Simulation summary

Formula, Space group, System, Theory, Remark, Result
monoclinic InGaZnO4, P2/m, "vacant In site next to a vacant O site, alloy with ordered site occupancy", PBE0, -, trap level Et − Ev (0/-) 1.47 eV
rhombohedral NaVS2, R3m, "(10-11) face, S-terminated, with V beneath and, on the other side, S-terminated, with Na and V beneath", r2SCAN, -, mean E_surf 0.67 J/m2; directionally averaged mean tensile surface stress f 0.8 N/m
IrSbTe, P213, Br on Te's site, DD-RSH-CAM, further charges may be stable, trap level Et − Ev (+/0) 1.01 eV; trap depth Ec − Et (+/0) 0.03 eV
ZrSiO4, -, "N migration by the vacancy mechanism, zircon-type, on O's site, paired with a vacancy of O, charge -1", RPA+ on HSE06's orbitals, At the highest saddle the closed shell isn't the lowest electronic state; this method missed its lab check, activation energy for 3D migration 4.08 eV
orthorhombic Ga5P3Se3, Pmm2, "Se-on-P antisite, 2g site at (0, 0.17, 0.25)", HSE06, -, trap level Et − Ev (+/0) 1.57 eV; trap depth Ec − Et (+/0) 0.03 eV
D022 NbAl3, I4/mmm, "(112) surface, ending in NbAl3 over NbAl3", r2SCAN, -, WF 4.30 eV
wurtzite BeO, -, H at an interstitial site, HSE06, -, net magnetic moment of the defect with charge +1 0 Bohr magnetons; net magnetic moment of the defect with charge -1 0 Bohr magnetons
rhombohedral Bi6WO12, R-3, substitutional vanadium impurity at the W site, r2SCAN+rVV10 with HSE06 band edges, -, trap level Et − Ev (-/2-) 2.11 eV; trap depth Ec − Et (-/2-) 1.21 eV
monoclinic Ag3CrF7, Cm, "(110) face, F-terminated, with Ag beneath and, on the other side, AgF-terminated, with F, Ag and F beneath", r2SCAN, -, mean E_surf 0.36 J/m2; directionally averaged mean tensile surface stress f 0.0 N/m
In2TeS4, I4/m, "(110) surface, ending in half a plane of Te over S, from the bulk band edges", HSE06, -, electron affinity χ 3.68 eV
monoclinic Cu2TiTe3, C2/m, H at an interstitial site, r2SCAN with HSE06 band edges, -, trap level Et − Ev (+/-) 0.13 eV; trap depth Ec − Et (+/-) 0.27 eV
orthorhombic LaMg2NbN4, Pmn21, substitutional Ti impurity at the Nb site, r2SCAN with HSE06 band edges, -, zero-phonon line for electron capture in charge state 0 2.63 eV; lattice relaxation energy for electron capture by the 0 charge state 0.37 eV; mean phonon energy of the q → q − 1 electron-capture transition with q = 0 59 meV; lower-bound Huang-Rhys factor for capture of an electron by the defect with charge 0 6.3; classical electron capture barrier for charge state 0 3.49 eV; emission peak energy for radiative electron capture in charge state 0 2.27 eV